Simulation summary

Mg4TaNbN6 (Cm) by hybrid DFT (HSE06) (remark: doubtful: it includes the strain energy of another functional's geometry) → energy of mixing from Mg2TaN3 and Mg2NbN3 in the Cmc21 structure 13.52 meV/atom
CdSc$_2$SeTe$_3$ (P1) by revM06 → volume 35.0 Å³ per atom
Cu$_2$InMg$_3$ (P4/mmm) by MACE-MPA-0 (machine-learned potential) → bulk modulus 49 GPa
Mg2AuGaSe4 (I-42m) by DFT (PBEsol) → calculated band gap 0.79 eV